Computed values

Calculations on thermal ScBr3–SiHCl3–H2 ALD of ScSi onto a ScSi(010) slab terminated by both Sc and Si (axes c < a < b) (doses: 10 Pa for 2 s then 100 Pa for 10 s then 100 Pa for 10 s, with 5 s purges) with a mean-field microkinetic model on rev-vdW-DF2 (worse than guessing on published processes) (remark: this model missed its lab check; depends on steps whose barriers are unknown; the model has no silicide that is richer in Si; some by-products' volatility is assumed; saturation is unsure, as dense layers rebuild the surface; no growth of ScSi, with solid ScCl3 favoured; that may be false, as this functional puts deposition too far uphill; growth may be false, as a reactant would probably just condense) yield a net Sc growth per cycle (100 °C) of 0.00 atoms/nm² and a net Sc growth per cycle (200 °C) of 0.00 atoms/nm².